La2Pt2GaGe5 in Amm2 by LDA (remark: doubtful: it includes the strain energy of another functional's geometry) -> ΔE$_{mix}$ vs. I4mm LaPtGa$_{3}$ and I4mm LaPtGe$_{3}$ -10.42 meV/atom
LaPtGa$_{2}$Ge in No. 42 by LDA (remark: doubtful: it includes the strain energy of another functional's geometry) -> ΔE$_{mix}$ vs. I4mm LaPtGa$_{3}$ and I4mm LaPtGe$_{3}$ -49.15 meV/atom
La2Pt2Ga3Ge3 in C2 by MS0 (remark: doubtful: it includes the strain energy of another functional's geometry) -> ΔE$_{mix}$ vs. I4mm LaPtGa$_{3}$ and I4mm LaPtGe$_{3}$ -30.81 meV/atom